{"compound": "cobalt monosilicide", "space_group": "P6_3/mmc, hexagonal", "method": "TPSS", "remark": "doubtful", "mean Fermi velocity ⟨vF⟩ [10⁵ m/s]": 3.533}
{"compound": "V2GeSn", "space_group": "P3m1, trigonal", "method": "r2SCAN meta-GGA", "mean Fermi velocity ⟨vF⟩ [10⁵ m/s]": 3.671}
{"compound": "PtBaGe", "space_group": "P-6m2, hexagonal", "system": "at the lattice parameters of BaPtSb", "method": "DFT (PBE)", "remark": "doubtful", "mean Fermi velocity ⟨vF⟩ [10⁵ m/s]": 3.405}
{"compound": "AuCu3-type Bi3La", "method": "DFT-LDA", "remark": "doubtful", "mean Fermi velocity ⟨vF⟩ [10⁵ m/s]": 7.732}
{"compound": "MoTaN2", "space_group": "P4/mmm, tetragonal", "method": "DFT (PBE)", "remark": "doubtful", "mean Fermi velocity ⟨vF⟩ [10⁵ m/s]": 5.798}
{"compound": "B2 AgLi", "method": "DFT (PBEsol)", "remark": "doubtful", "mean Fermi velocity ⟨vF⟩ [10⁵ m/s]": 8.735}
{"compound": "indium bismuthide", "space_group": "P4/nmm, tetragonal", "system": "uniaxial [001] strain of -1.2%", "method": "PBE+D3(BJ)", "mean Fermi velocity ⟨vF⟩ [10⁵ m/s]": 6.554, "E(ε) − E(0) [meV atom⁻¹]": 0.573, "uniaxial stress (tension positive) [GPa]": -0.353}
{"compound": "NbTaP2", "space_group": "P3m1, trigonal", "method": "DFT-LDA", "mean Fermi velocity ⟨vF⟩ [10⁵ m/s]": 2.267}
{"compound": "dhcp lanthanum", "system": "initial space group P63/mmc", "method": "DFT (PBEsol)", "remark": "doubtful", "mean Fermi velocity ⟨vF⟩ [10⁵ m/s]": 2.586}
{"compound": "Li3Ge", "space_group": "Fm-3m, cubic", "method": "PW91", "mean Fermi velocity ⟨vF⟩ [10⁵ m/s]": 7.565}
{"compound": "cadmium selenide", "space_group": "Fm-3m, cubic", "method": "DFT-LDA", "mean Fermi velocity ⟨vF⟩ [10⁵ m/s]": 4.486, "modulus of rigidity (Hill average) [GPa]": 36.90, "Hill Young's modulus EH [GPa]": 95.99, "elastic stiffness coefficient c11 [GPa]": 155.1, "elastic stiffness coefficient c12 [GPa]": 42.97, "elastic stiffness coefficient c44 [GPa]": 27.72, "lab value": "CdSe (P63mc): shear modulus 15 GPa (polycrystal, 298 K), Young's modulus 50 GPa"}
{"compound": "ZrHfN2", "space_group": "P-6m2, hexagonal", "system": "(0001) plane strained biaxially by -3%", "method": "DFT (PBEsol)", "remark": "doubtful", "mean Fermi velocity ⟨vF⟩ [10⁵ m/s]": 5.046}
{"compound": "CsCl-type rhodium aluminide", "method": "SCAN", "remark": "doubtful", "mean Fermi velocity ⟨vF⟩ [10⁵ m/s]": 5.496}
{"compound": "L12 LaPb3", "space_group": "Pm-3m", "method": "rev-vdW-DF2", "remark": "doubtful", "mean Fermi velocity ⟨vF⟩ [10⁵ m/s]": 5.650}
{"compound": "L11 CuNi", "system": "under biaxial strain of +2% in the (0001) plane, other dimensions fixed", "method": "WC", "mean Fermi velocity ⟨vF⟩ [10⁵ m/s]": 3.306, "maximum site-projected spin moment [μB]": 0.000}
{"compound": "GaAuO2", "space_group": "P4mm, tetragonal", "method": "DFT-LDA", "mean Fermi velocity ⟨vF⟩ [10⁵ m/s]": 2.247}
{"compound": "GaIn3", "space_group": "Cmmm, orthorhombic", "system": "at 4 GPa", "method": "DFT (PBE)", "remark": "doubtful", "mean Fermi velocity ⟨vF⟩ [10⁵ m/s]": 10.75}
{"compound": "ZrSeTe", "space_group": "P3m1, trigonal", "system": "at the lattice parameters of PtSeTe", "method": "PBE+D3(BJ)", "mean Fermi velocity ⟨vF⟩ [10⁵ m/s]": 4.117, "intraband plasma frequency ωp (isotropic average) [eV]": 2.577, "free-carrier plasma energy in the ab plane [eV]": 2.827, "ħω_p,c [eV]": 1.982, "direction-averaged ρλ [10⁻¹⁶ Ω m²]": 36.08, "basal-plane ρλ [10⁻¹⁶ Ω m²]": 30.52}
{"compound": "Ag3Ni", "space_group": "P4/mmm, tetragonal", "system": "uniaxial [110] strain of -1.5%", "method": "DFT-LDA", "mean Fermi velocity ⟨vF⟩ [10⁵ m/s]": 5.577, "E(ε) − E(0) [meV atom⁻¹]": 0.791, "uniaxial stress (tension positive) [GPa]": -1.106}
{"compound": "LiIr", "space_group": "P-6m2", "method": "DFT (PBEsol)", "remark": "doubtful", "mean Fermi velocity ⟨vF⟩ [10⁵ m/s]": 5.000}
{"compound": "BeCo2Ti", "space_group": "Fm-3m, cubic", "method": "DFT (PBE)", "mean Fermi velocity ⟨vF⟩ [10⁵ m/s]": 3.152, "modulus of rigidity (Hill average) [GPa]": 104.0, "Hill Young's modulus EH [GPa]": 264.1, "elastic stiffness coefficient c11 [GPa]": 323.1, "elastic stiffness coefficient c12 [GPa]": 125.5, "elastic stiffness coefficient c44 [GPa]": 107.6}
{"compound": "GaInAs2", "space_group": "R-3m, rhombohedral", "method": "RPBE", "remark": "doubtful", "mean Fermi velocity ⟨vF⟩ [10⁵ m/s]": 7.611}
{"compound": "InGa", "space_group": "Pm-3m", "method": "DFT (PBE)", "remark": "doubtful", "mean Fermi velocity ⟨vF⟩ [10⁵ m/s]": 13.90}
{"compound": "Ca3Pb", "space_group": "Pm-3m", "system": "-0.8% uniaxial strain along [001]", "method": "AM05", "mean Fermi velocity ⟨vF⟩ [10⁵ m/s]": 2.487}